1. graphite (carbon) in P6_3/mmc, #194, +2% biaxial strain in the (0001) plane: r2SCAN+rVV10 lattice constant a 2.505 Å, lattice constant c 6.694 Å, density 2.194 g/cm³, mean distance to the nearest neighbour 1.446 Å, shortest distance from C to its first shell of neighbours 1.446 Å, longest distance from C to its first shell of neighbours 1.446 Å [experiment: unstrained C (2H graphite, P63/mmc): a = 2.47, c = 6.724 Å (X-ray powder diffraction); unstrained C (hexagonal (graphite), P63/mmc): density 2.25 g/cm³]
2. AuGaSn2O6 in R3, #146: SevenNet-0 (machine-learned potential) (remark: without LO-TO splitting) top optical phonon 592 cm⁻¹
3. Co3Ni3Cd2C2 in Pmmm, #47: DFT-PBE energy of formation 0.06 eV per atom
4. Zn2HfSiO6 in P2_1/c, #14: DFT-r2SCAN mean distance from the Hf site to its 6 nearest neighbours 2.068 Å
5. ordered BeTe0.25Se1.75 in F-43m, #216: MACE-MPA-0 (machine-learned potential) energy of formation -0.35 eV per atom
6. As2Se3, sheet, -1.6% uniaxial strain along a shortest lattice vector: DFT-PBEsol lowest optical phonon at the zone centre (negative if imaginary) 22.53 cm⁻¹
7. IrPt2Ni5Si8 in Pm, +2.4% biaxial strain in the (001) plane, other dimensions held: PET-MAD-S 1.6 (machine-learned potential) energy relative to the unstrained cell 14.77 meV/atom, mean in-plane stress, positive in tension 8.852 GPa
8. SnSb in P6/mmm, at 1.5 GPa: DFT-PBEsol (remark: without LO-TO splitting) top optical phonon 143 cm⁻¹